Calculated properties

According to PBEsol ΔSCF on r²SCAN+rVV10 geometries, a C atom (in a molecule with no bond to the surface; bonded to H, 2 C and Ru; one of 10 alike) of intact adsorbed RuCp2 on silanol-terminated SiO2 (α-cristobalite, (101) face) with 4.9 single ≡Si–OH sites per nm² (coverage 0.61 per nm²) (remark: its lab check passed, but had no case like this) has an EB(C 1s) (adsorbate-free surface E_vac = 0, calibrated to one experimental line) of 290.32 eV.